{"compound": "isolated slab with 8 metal-atom layers built from bulk ferroelectric Pca21 HfO2 in the (101) orientation", "system": "polar along c, each face carrying 4 H2O per 36 Å² cell, with 1 H⁺ fewer on the positive face and 1 more on the negative face", "method": "PBEsol on r²SCAN+rVV10 geometries", "remark": "not checked against measurements", "surface energy (mean of both faces, relative to the crystal and free H2O at 0 K) [J/m²]": -0.57, "energy relative to the bulk monoclinic (P21/c) phase and free H2O at 0 K [meV per cation]": -101.3, "energy of the crystal that it was cut from relative to the bulk monoclinic (P21/c) phase [meV per cation]": 60.0, "energy change from the bare film (per cell, taking up H2O, negative if favorable) [eV]": -11.530}
{"compound": "unsupported (100) nanosheet of 9 cation layers taken from cubic rock-salt GaN (Fm-3m)", "system": "bare surfaces", "method": "one-shot HSE06 on r²SCAN+rVV10 orbitals and geometries", "remark": "not checked against measurements", "surface energy (mean of both faces) [J/m²]": 1.02, "energy relative to the bulk wurtzite (P63mc) phase [meV per cation]": 1098.0, "energy of the crystal that it was cut from relative to the bulk wurtzite (P63mc) phase [meV per cation]": 971.7}